Rh(MeCp)(chd) adsorbed on Rh(211) precovered with 7.9 NH per nm², 1.78 nm² cell, chd: 1,3-cyclohexadiene by RPBE//rev-vdW-DF2 (remark: a rough estimate, and no saddle) → energy to press the molecule through the layer, relative to the gas 1.75 eV